DFT results

Mn_Ni (site 2 of 2) in Ni2WTiSi2 (P21/m, No. 11) (sublattice concentration 1/8) was studied in v2-sregTM, where its density of states within about 0.4 eV of the Fermi level equals 0.576 states/eV per atom.